Calculated properties

harmonic transition-state theory on optB88-vdW//rev-vdW-DF2 run on step HCOOH* → HCOO* + H* on DMBD-precovered Ru(0001) (1.3 DMBD/nm²), 1.59 nm² cell, dmbd: 2,3-dimethylbutadiene (remark: the same calculation in rev-vdW-DF2 missed its lab check on clean surfaces' barriers; any barrier to entering the layer is left out) finished: log10 of the reactive sticking probability at 300 °C, assuming no blocking by the layer = 0.0
harmonic transition-state theory on RPBE//rev-vdW-DF2 run on surface reaction HCOOH(ad) → CHOH(ad) + O(ad) on ethylbenzene-modified Mo(321) (1.2 molecules nm⁻²), 1.67 nm² cell, PhEt: ethylbenzene (remark: any barrier to entering the layer is left out) finished: log10 of the reactive sticking probability at 300 °C, assuming no blocking by the layer = -0.1
harmonic transition-state theory on rev-vdW-DF2 run on reaction Ir(EtCp)(chd)* → Ir(cyclo[C(CHCH3)CHCHCHCH])(chd)* + H* on Ir(211) precovered with 7.7 NH per nm², 1.82 nm² cell, chd: 1,3-cyclohexadiene (remark: this method missed its lab check on clean surfaces' barriers; may be too fast, as any rise to the separated fragments isn't counted) finished: log10 of the reactive sticking probability at 300 °C, assuming no blocking by the layer = 0.0